First-principles data

Q: What does DFT-LDA give for PbGeSi₆C₆Sn₂ in Pm, #6 (remark: doubtful: it includes the strain energy of another functional's geometry)?
A: The ΔH_mix relative to GeSi₃C₃Sn (Pm) and PbSi₃C₃Sn (Pm) is 9.882 meV/atom.